Calculated properties

1. oxygen-vacancy–nitrogen complex near the interface of o-Hf0.5Zr0.5O2(100) grown on a-Al2O3, 0.7 Å into the a-Al2O3 from interface 1: DFT (r2SCAN) (remark: one site in one model; a lower structure may be missing; not checked against measurements) binding energy (positive if bound) relative to a free N atom (Fermi level at mid-gap of orthorhombic Hf0.5Zr0.5O2) 3.29 eV
2. O-deficient site (V_O) with added N close to the a-Al2O3/a-InGaZnO4 interface, 2.0 Å into the a-Al2O3 from interface 2: hybrid DFT (HSE06) (remark: one site in one model; a lower structure may be missing; the passivant doesn't stay bonded at the defect; includes a wider rearrangement of the stack; an unsure charge correction; not checked against measurements) detachment energy of nitrogen as a free atom when the Fermi level lies at the valence band edge of amorphous InGaZnO4 5.53 eV
3. an O vacancy with added N near the interface of amorphous ZrO2 on amorphous Al2O3, 0.1 Å into the amorphous Al2O3 from interface 1: DFT (r2SCAN) (remark: one site in one model; includes a wider rearrangement of the stack; a lower structure may be missing; the passivant doesn't stay bonded at the defect; an unsure charge correction; its depth differs with its charge; not checked against measurements) detachment energy of nitrogen as a free atom when the Fermi level lies at the valence band edge of amorphous ZrO2 2.77 eV
4. O-deficient site (V_O) with added N close to the a-HfO2/a-Al2O3 interface, 0.1 Å into the a-Al2O3 from interface 1: HISS (remark: one site in one model; not checked against measurements) Eb(N) at constant q = 0 (vs. free N atom, Eb > 0 means bound) 6.63 eV
5. O-deficient site (V_O) with added N close to the a-HfO2/a-In3GaZn2O8 interface, 2.9 Å into the a-In3GaZn2O8 from interface 1: HISS (remark: one site in one model; includes a wider rearrangement of the stack; a lower structure may be missing; its depth differs with its charge; not checked against measurements) nitrogen binding energy (positive when bound, relative to the free atom) for a midgap Fermi level in amorphous In3GaZn2O8 1.72 eV
6. O vacancy plus N close to the interface between amorphous Al2O3 and a MoS2 monolayer, 1.5 Å into the a-Al2O3 from interface 1: HISS (remark: one site in one model; includes a wider rearrangement of the stack; its depth differs with its charge; not checked against measurements) Eb(N) at constant q = +1 (vs. free N atom, Eb > 0 means bound) 4.35 eV
7. near-interfacial (V_O + N) defect in the a-Al2O3/bixbyite In2O3(001) heterostructure, in the bixbyite In2O3 region, d = 2.4 Å from interface 1: HISS (remark: one site in one model; includes a wider rearrangement of the stack; not checked against measurements) Eb(N) at constant q = +2 (vs. free N atom, Eb > 0 means bound) 1.23 eV
8. O-deficient site (V_O) with added N close to the a-SiO2/a-InGaZnO4 interface, 2.2 Å into the a-InGaZnO4 from interface 2: hybrid DFT (HSE06) (remark: one site in one model; not checked against measurements) Eb(N) at constant q = 0 (vs. free N atom, Eb > 0 means bound) 4.34 eV